Computed values

| Formula | Symmetry | Case | Functional | Superconducting transition temperature from anisotropic Eliashberg theory in r2SCAN, including any correction for spin-orbit coupling [K] |
|---|---|---|---|---|
| LiMg6 | R-3, rhombohedral | - | anisotropic Eliashberg theory in r2SCAN | 0.0 |
| GaGe5NiSc2 | Amm2, orthorhombic | - | anisotropic Eliashberg theory in r2SCAN | 1.1 |
| CaGa | Cmcm, orthorhombic | - | anisotropic Eliashberg theory in r2SCAN | 1.9 |
| LaNi2Al5 | Immm | - | anisotropic Eliashberg theory in r2SCAN | 0.0 |
| ScZr6N8 | Fm-3m | - | anisotropic Eliashberg theory in r2SCAN | 1.9 |
| Si3Sr2Zn | Imm2, orthorhombic | spin-orbit: if heavy | anisotropic Eliashberg theory in r2SCAN | 2.2 |
| C3GaNb4 | P6_3/mmc, hexagonal | - | anisotropic Eliashberg theory in r2SCAN | 0.6 |
| InRh3Sc2 | P-3m1, trigonal | - | anisotropic Eliashberg theory in r2SCAN | 0.0 |
| RhSi2 | Fm-3m, cubic | - | anisotropic Eliashberg theory in r2SCAN | 6.9 |
| Dy3Ga4Sm2 | P2_1/c, monoclinic | - | anisotropic Eliashberg theory in r2SCAN | 0.9 |
| Ti6O | P-31c | - | anisotropic Eliashberg theory in r2SCAN | 1.6 |
| AlOSc3 | Pm-3m, cubic | - | anisotropic Eliashberg theory in r2SCAN | 0.8 |